* reaction Cu(acac)2(g) + 2/3 CH3CH(CH3)OH(g) → Cu(s) + 2 CH3C(CH3)O(g) + 2 CH2CO(g) + C2H2(g) + 2/3 H2O(g), acac: acetylacetonate: rev-vdW-DF2 (remark: this method missed its lab check, putting depositions too far uphill) ΔEel for the reaction 4.68 eV, Gibbs free energy change at 200 °C for gaseous reactants and products each at 1 bar 0.94 eV, Gibbs free energy change at 300 °C for gaseous reactants and products each at 1 bar 0.25 eV, Gibbs free energy change at 400 °C for gaseous reactants and products each at 1 bar -0.43 eV
* reaction TaBr5(g) + 5 N2H4(g) → TaN(s) + 2 N2(g) + 5 HBr(g) + 5 NH3(g): optB88-vdW//rev-vdW-DF2 (remark: this method missed its lab check, putting depositions too far uphill) ΔEel for the reaction -3.94 eV, Gibbs free energy change at 200 °C for gaseous reactants and products each at 1 bar -8.73 eV, Gibbs free energy change at 300 °C for gaseous reactants and products each at 1 bar -9.53 eV, Gibbs free energy change at 400 °C for gaseous reactants and products each at 1 bar -10.33 eV
* reaction WH2Cp2(g) + 2 NH3(g) → W(s) + 4 C2H4(g) + 2 HCN(g): rev-vdW-DF2 (remark: this method missed its lab check, putting depositions too far uphill) ΔEel for the reaction 3.67 eV, Gibbs free energy change at 200 °C for gaseous reactants and products each at 1 bar 0.85 eV, Gibbs free energy change at 300 °C for gaseous reactants and products each at 1 bar 0.30 eV, Gibbs free energy change at 400 °C for gaseous reactants and products each at 1 bar -0.24 eV
* reaction Mo((CH3)3CN)2(N(CH3)2)2(g) + Si2H6(g) → MoSi2(s) + (CH3)3CNH2(g) + CH3C(CH2)CH3(g) + 2 CH3NCH2(g) + 7/2 H2(g) + 1/2 N2(g): r2SCAN+rVV10//rev-vdW-DF2 (remark: this method missed its lab check, putting depositions too far uphill) ΔEel for the reaction 0.64 eV, Gibbs free energy change at 200 °C for gaseous reactants and products each at 1 bar -3.58 eV, Gibbs free energy change at 300 °C for gaseous reactants and products each at 1 bar -4.36 eV, Gibbs free energy change at 400 °C for gaseous reactants and products each at 1 bar -5.14 eV
* reaction ZrCl4(g) + 5 [Al(CH3)2Cl]2(g) → ZrAl3(s) + 7 Al(CH3)Cl2(g) + 13 CH3(g): r2SCAN+rVV10//rev-vdW-DF2 (remark: this method missed its lab check, putting depositions too far uphill) ΔEel for the reaction 28.28 eV, Gibbs free energy change at 200 °C for gaseous reactants and products each at 1 bar 16.81 eV, Gibbs free energy change at 300 °C for gaseous reactants and products each at 1 bar 14.74 eV, Gibbs free energy change at 400 °C for gaseous reactants and products each at 1 bar 12.69 eV
* reaction Cu(hfac)(vtms)(g) + [Al(N(CH3)2)3]2(g) → CuAl(s) + Al(N(CH3)2)2(hfac)(g) + vtms(g) + 2 HN(CH3)2(g) + 2 CH3NCH2(g), hfac: hexafluoroacetylacetonate, vtms: vinyltrimethylsilane, SiC5H12: rev-vdW-DF2 (remark: this method missed its lab check, putting depositions too far uphill) ΔEel for the reaction 2.93 eV, Gibbs free energy change at 200 °C for gaseous reactants and products each at 1 bar -0.70 eV, Gibbs free energy change at 300 °C for gaseous reactants and products each at 1 bar -1.40 eV, Gibbs free energy change at 400 °C for gaseous reactants and products each at 1 bar -2.09 eV
* reaction Pt(CH3)2(CO)2(g) + 7/2 O2(g) → Pt(s) + 2 CO2(g) + 2 CO(g) + 3 H2O(g): RPBE//rev-vdW-DF2 (remark: this method missed its lab check, putting depositions too far uphill) ΔEel for the reaction -13.18 eV, Gibbs free energy change at 200 °C for gaseous reactants and products each at 1 bar -14.57 eV, Gibbs free energy change at 300 °C for gaseous reactants and products each at 1 bar -14.87 eV, Gibbs free energy change at 400 °C for gaseous reactants and products each at 1 bar -15.15 eV
* the reaction Ni(CO)4(g) + Al(CH3)3(g) → NiAl(s) + 4 CO(g) + 3 CH3(g): r2SCAN+rVV10//rev-vdW-DF2 (remark: this method missed its lab check, putting depositions too far uphill) ΔEel for the reaction 6.48 eV, Gibbs free energy change at 200 °C for gaseous reactants and products each at 1 bar 2.85 eV, Gibbs free energy change at 300 °C for gaseous reactants and products each at 1 bar 2.18 eV, Gibbs free energy change at 400 °C for gaseous reactants and products each at 1 bar 1.53 eV